r²SCAN molecular dynamics predicts that one impact of a neutral 25 eV Ar atom on hydroxylated α-cristobalite SiO$_{2}$(101) with 4.9 nm⁻² single (≡Si–OH) silanols (0° off-normal, 0 K slab, initial line of flight 0.60 Å from H (0.1 Å above z = 0) and 1.31 Å from O (0.3 Å below), depth z positive into the slab from the outermost host atom) (remark: the total energy wasn't well conserved; one trajectory, not a mean) has a total kinetic energy of the slab atoms after 1.2 fs of 0.00 eV, a total kinetic energy of the slab atoms after 7.1 fs of 0.00 eV, a total kinetic energy of the slab atoms after 13 fs of 0.03 eV, a total kinetic energy of the slab atoms after 19 fs of 1.09 eV, a total kinetic energy of the slab atoms after 22 fs of 2.48 eV and a total kinetic energy of the slab atoms after 26 fs of 4.66 eV.

r²SCAN molecular dynamics gives one impact of a neutral 25 eV Ar atom on initially bare monoclinic HfO2(-111), after adding 10.7 HF per nm² (incident along the normal, on a line that passes 1.26 Å from H 0.3 Å below the top and 1.79 Å from F 0.2 Å below the top, slab at 0 K, depths below the host's highest atom, negative above it) (remark: the total energy wasn't well conserved; one trajectory, not a mean) a total kinetic energy of the slab atoms after 1.2 fs of 0.00 eV, a total kinetic energy of the slab atoms after 7.1 fs of 0.00 eV, a total kinetic energy of the slab atoms after 13 fs of 0.02 eV, a total kinetic energy of the slab atoms after 19.1 fs of 0.33 eV, a total kinetic energy of the slab atoms after 25.6 fs of 2.00 eV and a total kinetic energy of the slab atoms after 32.8 fs of 4.20 eV.

r²SCAN molecular dynamics gives one impact of a neutral 50 eV Ar atom on 1L-MoS$_{2}$ (incident axis tilted 55° from the surface normal, two top-layer S atoms 1.18 and 1.53 Å off axis, slab T = 0 K, depth from the top host atom (+ below, − above)) (remark: one trajectory, not a mean) a total kinetic energy of the slab atoms after 26.5 fs of 2.24 eV, a total kinetic energy of the slab atoms after 27.5 fs of 3.12 eV, a total kinetic energy of the slab atoms after 41.7 fs of 4.20 eV, a total kinetic energy of the slab atoms after 58.2 fs of 9.50 eV, a total kinetic energy of the slab atoms after 80 fs of 9.05 eV and a total kinetic energy of the slab atoms after 96 fs of 6.85 eV.

r²SCAN molecular dynamics gives one impact of a neutral 35 eV Ar atom on clean β-Si$_{3}$N$_{4}$ (0001) surface after reconstruction (normal incidence, impact parameters 1.78 Å to N (0.8 Å deep) and 0.46 Å to Si (1.9 Å deep), slab at 0 K, depth measured from the topmost host atom, positive inward) (remark: one trajectory, not a mean) a total kinetic energy of the slab atoms after 1 fs of 0.00 eV, a total kinetic energy of the slab atoms after 6 fs of 0.00 eV, a total kinetic energy of the slab atoms after 11 fs of 0.02 eV, a total kinetic energy of the slab atoms after 16.2 fs of 0.29 eV, a total kinetic energy of the slab atoms after 21.9 fs of 2.26 eV and a total kinetic energy of the slab atoms after 24.9 fs of 6.98 eV.

r²SCAN molecular dynamics predicts that one impact of a neutral 35 eV Ar atom on bare p(2×2)-reconstructed Si$_{0.5}$Ge$_{0.5}$(100) surface with buckled dimers (θ = 0° from the surface normal, impact parameter b = 0.80 Å (Ge, top layer) and 1.81 Å (Ge, depth 1.5 Å), T$_{slab}$ = 0 K, depth = 0 at the topmost host atom, negative above) (remark: one trajectory, not a mean) has a total kinetic energy of the slab atoms after 224.9 fs of 9.11 eV and a total kinetic energy of the slab atoms after 434.9 fs of 7.97 eV.

r²SCAN molecular dynamics gives one impact of a neutral 50 eV Ar atom on free sheet of graphene (incident at 55° from the normal, on a line that passes 1.92 Å from C at the top and 1.27 Å from C at the top, slab at 0 K, depths below the host's highest atom, negative above it) (remark: one trajectory, not a mean) a total kinetic energy of the slab atoms after 26.5 fs of 3.39 eV, a total kinetic energy of the slab atoms after 27.4 fs of 4.04 eV, a total kinetic energy of the slab atoms after 36.5 fs of 9.89 eV, a total kinetic energy of the slab atoms after 54.1 fs of 13.99 eV, a total kinetic energy of the slab atoms after 72.1 fs of 13.33 eV and a total kinetic energy of the slab atoms after 84.1 fs of 12.65 eV.

r²SCAN molecular dynamics predicts that one impact of a neutral 15 eV Ar atom on Mo(110), with half a layer of O in threefold hollows (2×1) (incident along the normal, aimed at a point 0.1 Å from the middle of the widest gap between the top atoms, on a line that passes 1.57 Å from Mo 0.1 Å below the top and 1.60 Å from Mo 0.1 Å below the top, slab at 0 K, depths below the host's highest atom, negative above it) (remark: one trajectory, not a mean) has a total kinetic energy of the slab atoms after 57.1 fs of 6.79 eV, a total kinetic energy of the slab atoms after 78.1 fs of 4.30 eV, a total kinetic energy of the slab atoms after 96.1 fs of 3.60 eV, a total kinetic energy of the slab atoms after 111.1 fs of 3.51 eV, a total kinetic energy of the slab atoms after 126.1 fs of 2.88 eV and a total kinetic energy of the slab atoms after 141.1 fs of 3.08 eV.